Calculated properties

Calculations on tetragonal barium iron oxide Ba2FeO5 [I4mm, No. 107] (spins 120° spiral) with PBEsol yield a largest local spin magnetic moment μ_spin of 1.519 Bohr magnetons and an energy difference E − E(ferromagnetic start) of -0.662 meV per Fe atom.